Computed values

We ran LAK on r2SCAN geometries on InGaZnO$_{4}$ (space group R3m) doped with 1.4×10²¹ cm⁻³ Sc on 11.1% of the Zn sites (crystal with Ga and Zn in separate layers, periodic array of neutral dopants, at the undoped r2SCAN lattice, no spin-orbit coupling) (remark: not checked against measurements) and found that its dopant scattering potential for electrons (rms matrix element times cell volume, between states 0.73 Å⁻¹ apart and 1.51 eV from the band edge) is 14 eV Å³.